DD-PBE0 on HSE06 geometries gives a S substitutional adjacent to a Ga substitutional in diamond cubic Si in No. 227 (charge 0, spin 1/2, about C3v symmetry, nucleus: Si with 3 Si at 2.35 Å and 1 S at 2.39 Å, with the most spin, mean of 3 alike) (remark: probably depends on the cell's size; the isotropic part lacks core polarization) an A_iso(²⁹Si) of -27.2 MHz and an axial component b of the ²⁹Si hyperfine tensor (A∥ = a + 2b) of -10.6 MHz.

DD-PBE0 on HSE06 geometries predicts that Be on Si's site next to F on C's site in 4H-SiC in P63mc (4H polytype, charge 0, spin 1/2, on the hexagonal site of Si and the quasi-cubic site of C, about C1 symmetry, nucleus: Si with 4 C at 1.84 to 1.91 Å, 3.12 Å from the atom with the most spin) (remark: this charge is never the stable one; the isotropic part lacks core polarization) has an A_iso(²⁹Si) of -76.3 MHz and an axial component b of the ²⁹Si hyperfine tensor (A∥ = a + 2b) of -1.30 MHz.